Zn₆Se₇ (No. 15) was studied in r2SCAN+rVV10, where its shear modulus μ equals 24 GPa and its Young's modulus equals 63 GPa.
scheelite-type strontium chromate(VI) was studied in r²SCAN, where its shear modulus μ equals 32 GPa and its Young's modulus equals 85 GPa.
Within r2SCAN+rVV10, Rb₂SnCl₂F₂ (No. 62) is found to have a shear modulus μ of 7 GPa and a Young's modulus of 19 GPa.
Within r²SCAN, Ti₂VB₃ (No. 63) is found to have a shear modulus μ of 208 GPa and a Young's modulus of 481 GPa.